DFT results

| Compound | System | Theory | Remark | Thermodynamic charge transition level ε(0/-1) referenced to the In0.5Ga0.5As valence band maximum [eV] | E_CBM(In0.5Ga0.5As) − ε(0/-1) [eV] | 0/-1 CTL referenced to the VBM of amorphous Al2O3 [eV] | Depth of the (0/-1) defect level below the conduction band edge of amorphous Al2O3 [eV] |
|---|---|---|---|---|---|---|---|
| Ga_As near the Al2O3/In0.5Ga0.5As(110) interface | 5.1 Å into the In0.5Ga0.5As from interface 1, the upper (110) face of In0.5Ga0.5As against Al2O3, site bonded to 2 Ga + 2 In | HSE06 | one site in one model; this method missed its lab check | 0.30 | 0.22 | 4.35 | 1.09 |